Calculated properties

At the r2SCAN+rVV10 level, sanguite (KCuCl3) [P21/c] (at 300 K) shows a median mean free path Λ of thermal energy carriers of 7.1 nm, a median group velocity of heat-carrying phonons of 1.7 km/s and a median lifetime of the phonons responsible for heat conduction of 4.1 ps.